1. (101)-oriented C16 Al2Cu surface, 3.8 Å thick film: PBE+D4 (remark: doubtful: it includes the strain energy of another functional's geometry) surface energy 1.56 J/m²
2. (010)-oriented Bi3 Lu3 Ni1 Pt2 surface (No. 44), 6.9 Å thick film: GGA-PBEsol surface energy 1.23 J/m²
3. (001)-oriented rutile GeO2 surface, 11.6 Å thick film: PET-OMAD-S (machine-learned potential) surface energy 2.12 J/m²
4. Na3Li3Sb2 (P3m1), (11-20) surface, 5.1 Å film: GGA-PBE surface energy 0.25 J/m²
5. (10-11)-oriented As3 Sn4 surface (No. 166), 7.0 Å thick film: GGA-PBEsol surface energy 0.58 J/m²
6. (11-20)-oriented Si2 Ta1 Ti1 surface (No. 187), 7.3 Å thick film: PET-OMAD-S (machine-learned potential) surface energy 1.97 J/m²
7. (10-10)-oriented Ga1 N1 surface, 11.2 Å thick film: LAK (remark: doubtful: it includes the strain energy of another functional's geometry) surface energy 1.79 J/m²
8. B2Te5 (I4/m), (100) surface, 12.0 Å film: r²SCAN+D3(BJ)-ATM+SOC (remark: doubtful: it includes the strain energy of another functional's geometry) surface energy 0.32 J/m²
9. (100)-oriented Co1 Ga3 surface (No. 136), 6.3 Å thick film: GGA-PBE surface energy 1.45 J/m²
10. (11-20)-oriented ordered Mg0.5Zn0.5S0.5Se0.5 surface (No. 160), 4.0 Å thick film: GGA-PBEsol surface energy 0.40 J/m²
11. LiAlO2 (P41212), (001) surface, 14.1 Å film: PET-MAD-S 1.6 (machine-learned potential) surface energy 1.83 J/m²
12. (110)-oriented bcc Au surface, 11.5 Å thick film: EAM (force field) surface energy 0.95 J/m² [lab value: Au (Fm-3m): mean surface energy = 1.41 J/m² (near melting point)]
13. (100)-oriented Al2 As1 Ga1 P2 surface (No. 44), 11.7 Å thick film: GGA-PBEsol surface energy 0.89 J/m²
14. (100)-oriented ordered SnSe0.5Te0.5 surface (No. 12), 7.1 Å thick film: GGA-PBEsol surface energy 0.41 J/m²
15. (111)-oriented Co surface (No. 225), 10.2 Å thick film: MACE-MPA-0 (machine-learned potential) surface energy 2.26 J/m² [lab value: Co (Fm-3m): mean surface energy = 1.95 J/m² (solid at melting point)]
16. (101)-oriented Co1 Ni1 Si4 surface (No. 123), 12.3 Å thick film: GGA-PBE (remark: doubtful: it includes the strain energy of another functional's geometry) surface energy 1.32 J/m²
17. Ag (R-3m), (0001) surface, 7.1 Å film: GGA-PBEsol surface energy 0.96 J/m² [lab value: Ag (Fm-3m): mean surface energy = 1.12 J/m² (at the melting point)]
18. (001)-oriented α-WSi2 surface, 11.7 Å thick film: GGA-PBEsol surface energy 2.81 J/m²
19. AuCuSn8 (C222), (010) surface, 5.8 Å film: MACE-MPA-0 (machine-learned potential) surface energy 0.30 J/m²
20. (111)-oriented alpha′-Ag3In surface, 9.6 Å thick film: r²SCAN (remark: doubtful: it includes the strain energy of another functional's geometry) surface energy 0.69 J/m²
21. (11-20)-oriented 2H-AuAlO2 surface (No. 194), 4.4 Å thick film: GGA-PBE surface energy 1.23 J/m²
22. (110)-oriented chalcopyrite CdGeAs2 surface, 8.4 Å thick film: PBEsol+D3(BJ) (remark: doubtful: it includes the strain energy of another functional's geometry) surface energy 0.87 J/m²
23. (0001)-oriented In2 O3 surface (No. 152), 7.4 Å thick film: GGA-PBE (remark: doubtful: it includes the strain energy of another functional's geometry) surface energy 1.09 J/m²
24. CaSiGe (R3m), (11-20) surface, 9.7 Å film: GGA-PBEsol surface energy 0.96 J/m²